Relaxed structures from a DFT study of the gas-phase ligand exchange SnCl2 + Al(C2H5)3 → Sn(C2H5)Cl + Al(C2H5)2Cl

They can include metastable forms and fragments. Learned potentials proposed many of the starting structures.

The products' complex (1 Al, 6 C, 2 Cl, 15 H and 1 Sn atoms, singlet), relaxed in ωB97X-D3(BJ):
25
pbc="F F F"
Sn 1.887 1.665 1.173
Cl -0.576 1.91 0.386
Cl 1.099 -0.787 1.561
Al -0.868 -0.365 0.462
C -0.735 -1.065 -1.356
H -1.179 -2.078 -1.351
H 0.324 -1.216 -1.631
C -1.435 -0.196 -2.413
H -2.498 -0.03 -2.168
H -0.968 0.8 -2.487
H -1.404 -0.648 -3.42
C 2.501 1.156 -0.845
H 1.668 0.662 -1.368
H 2.687 2.108 -1.375
C 3.756 0.276 -0.846
H 4.11 0.061 -1.868
H 4.597 0.753 -0.311
H 3.566 -0.693 -0.357
C -2.317 -0.7 1.72
H -3.268 -0.401 1.239
H -2.401 -1.793 1.866
C -2.171 0.003 3.077
H -1.245 -0.306 3.592
H -3.01 -0.214 3.76
H -2.121 1.098 2.961

An intermediate (1 Al, 6 C, 2 Cl, 15 H and 1 Sn atoms, singlet), relaxed in ωB97X-D3(BJ):
25
pbc="F F F"
Sn 2.557 0.531 1.92
Cl 1.056 1.654 3.379
Cl 1.408 -1.758 2.215
Al 0.063 -0.734 0.679
C -0.017 -1.911 -0.88
H -0.529 -2.834 -0.545
H 0.98 -2.244 -1.215
C -0.801 -1.289 -2.047
H -1.811 -0.972 -1.732
H -0.298 -0.392 -2.449
H -0.933 -1.982 -2.895
C 1.237 0.959 -0.03
H 0.198 1.007 -0.424
H 1.308 2.002 0.332
C 2.191 0.729 -1.211
H 2.004 1.438 -2.034
H 3.247 0.853 -0.915
H 2.09 -0.288 -1.616
C -1.549 -0.079 1.567
H -2.327 -0.854 1.43
H -1.375 -0.021 2.654
C -2.072 1.273 1.056
H -1.354 2.083 1.268
H -3.027 1.562 1.527
H -2.246 1.267 -0.035

The reactants' complex (1 Al, 6 C, 2 Cl, 15 H and 1 Sn atoms, singlet), relaxed in ωB97X-D3(BJ):
25
pbc="F F F"
Sn 2.81 1.064 -0.058
Cl 4.492 0.909 -1.698
Cl 1.988 -1.217 -0.429
Al -0.34 -0.481 -0.107
C -0.141 0.626 1.544
H -0.906 0.188 2.216
H 0.806 0.442 2.088
C -0.405 2.135 1.43
H -0.514 2.629 2.411
H -1.325 2.345 0.858
H 0.408 2.666 0.903
C -1.219 -2.223 0.104
H -1.048 -2.834 -0.802
H -2.314 -2.061 0.138
C -0.774 -2.998 1.353
H -0.963 -2.424 2.276
H -1.29 -3.967 1.466
H 0.309 -3.211 1.332
C -0.559 0.549 -1.787
H -0.72 -0.149 -2.627
H -1.503 1.121 -1.697
C 0.57 1.519 -2.15
H 0.369 2.147 -3.035
H 0.766 2.245 -1.333
H 1.505 0.98 -2.398
